According to rev-vdW-DF2, HgC12F23 (P-1, triclinic) has a formation energy of -1.12 eV/atom.
At the r2SCANh level, FeCr7N16 (P-6m2, hexagonal) shows a volume of 7.8 Å³/atom.